Simulation summary

compound, case, theory, remark, average C–C bond length over 2 bonds to the defect C [angstrom], O–C bond length at the defect [angstrom], total spin moment m_spin [μ_B]
4H-SiC, "carbon-oxygen pair (Cᵢ–Oᵢ), 4H host, defect with charge +2 and Cs point-group symmetry", DFT (r2SCAN), further local modes may be missing, 1.409, 1.462, 0